Formula	Case	Theory	Interatomic distance r(Si-N) for the bond to the departing group [angstrom]	Modulus of the imaginary frequency ω$_{i}$ [cm^-1]	Internuclear distance of the nascent Si–O bond [angstrom]	Attack angle relative to the bond to the leaving group [deg]
third transition state for Si–N bond cleavage by aqueous HF in the silicon nitride cluster model SiF$_{3}$-N(SiH$_{3}$)$_{2}$	2 further explicit waters, etchant at 1 mol/L, associative path; at this point: Si-O forms	B3LYP-D4/C-PCM	1.954	68	2.991	89